Calculated properties

ZrO2 (Pca21), Mo on Zr's site, in the growth that favours it most / r²SCAN with HSE06 band edges / defect formation energy of the +2 charge state for E_F at the valence band edge -4.33 eV / defect formation energy of the +1 charge state for E_F at the valence band edge -1.84 eV / defect formation energy of the 0 charge state for E_F at the valence band edge 0.89 eV / defect formation energy of the -1 charge state for E_F at the valence band edge 4.83 eV / defect formation energy of the -2 charge state for E_F at the valence band edge 9.78 eV / defect formation energy of the -3 charge state for E_F at the valence band edge 14.80 eV
Rh5Sr2B4 (Fmmm, orthorhombic), (111) facet, Rh termination above Sr / r2SCAN meta-GGA / vacuum work function 3.27 eV
CoPSe (Pbca, orthorhombic), (100) facet, PSe termination above Co / r2SCAN meta-GGA / calculated surface band gap 0.52 eV
GaLiK2F6 (Fm-3m, cubic), Li-on-Ga antisite / r²SCAN with HSE06 band edges (remark: further charges may be stable) / zero-phonon line (ZPL) for electron capture at q = -1 4.78 eV / reorganisation energy λ for electron capture by a centre of charge -1 2.78 eV / average vibrational quantum for electron capture by a centre of charge -1 51 meV / lower bound on the Huang–Rhys factor S for electron capture in charge state -1 54.3 / classical barrier for electron capture by multiphonon emission at a center of charge -1 0.36 eV / E_em (radiative e⁻ capture, initial charge -1) 2.00 eV